First-principles data

Q: What does r2SCAN+rVV10 give for CaSbSe$_{2}$I [C2/m]?
A: The magnetic moment per atom is 0.00 μB/atom.

Q: What does r2SCAN give for CaBN [I4/mmm]?
A: The magnetic moment per atom is 0.00 μB/atom.

Q: What does r2SCAN give for AgS (silver sulfide) [R3m]?
A: The calculated band gap is 1.41 eV.

Task: estimate the r2SCAN, from the optical spectrum result for LiMgPt$_{2}$Sb$_{2}$ (lithium magnesium platinum antimonide) [I$\bar{4}$2d].
Answer: conduction-electron plasma energy 6.24 eV